Simulation summary

Compound	Symmetry	Theory	Remark	Mean electron effective mass [m_e]
Y4Ag4Se3STe4	Pm	r2SCAN+D3(BJ)	doubtful	0.59
cesium rubidium silver phosphide CsRbAgP	Ama2	DFT (PBEsol)	-	0.49